PBE gives the rutile VO2(1 0 0) surface (film 11.3 angstroms in thickness) a mean density of states in a window of roughly ±0.2 eV centred on E_F of 0.423 states/eV per atom, a spin polarization near the Fermi level of 97.02 % and a maximum site-projected spin moment of 1.258 μ_B.
r2SCAN gives the (100) surface of YCo2Ge2 (space group I4/mmm) (3.9 Å film) a WF of 4.32 eV.